Calculated properties

1. threefold-coordinated Si with back bonds to one Ge, one O and one Si near the interface of HfO<sub>2</sub>/SiO<sub>2</sub> on Si-strained Si<sub>0.5</sub>Ge<sub>0.5</sub>(001), 0.7 Å into the Si0.5Ge0.5 from interface 1, the upper (001) face of Si0.5Ge0.5 against SiO2, total charge 0, reaction: among the atoms of Si• + H2S, a step that breaks Ge-Si, Hf-S and S-H and forms Si-H and Si-S: HSE (remark: one path at one site in one model; a more direct path may be much lower; not checked against measurements) transition-state energy relative to the isolated neutral dangling bond and gas-phase H<sub>2</sub>S 1.22 eV